Computed values

Q: What does DD-RSH-CAM give for Si replacing vanadium in O5 V2 (space group Pnma) (Wyckoff position 4c at (0.07, 0.25, 0.11))?
A: The triple donor level (+3/+2) above Ev is 0.01 eV, the triple donor level (+3/+2) below Ec is 4.92 eV, the acceptor level (0/−1) above Ev is 3.23 eV and the acceptor level (0/−1) below Ec is 1.70 eV.